Task: estimate the DFT (r2SCAN) result for Al2PAs (Ima2).
Answer: energy of formation -0.68 eV/atom

Q: What does DFT-PBEsol give for TaNbN2 (P2/m) (remark: doubtful: it includes the strain energy of another functional's geometry)?
A: The energy of formation is -1.35 eV/atom.

Task: estimate the DFT-PBEsol result for Ga3AlAs4 (P3m1).
Answer: energy of formation -0.33 eV/atom

Q: What does DFT-PBE give for BaHfS3 (P63/mmc)?
A: The energy of formation is -1.81 eV/atom.

Task: estimate the MACE-MPA-0 (machine-learned potential) result for SnHfSi2O8 (Imm2).
Answer: energy of formation -2.63 eV/atom

Q: What does r2SCAN+rVV10 give for monoclinic zirconium dioxide?
A: The energy of formation is -3.81 eV/atom.
Measurements on it find a formation enthalpy of -1100.6 kJ/mol (monoclinic, 298 K).

Task: estimate the PET-OMat-S+D3(BJ) (machine-learned potential) result for SnSSe (P3m1) (P3m1 ordering, 20% unlike pairs).
Answer: energy of formation -0.45 eV/atom

Q: What does revPBE give for TaNbC2 (P-6)?
A: The energy of formation is -0.16 eV/atom.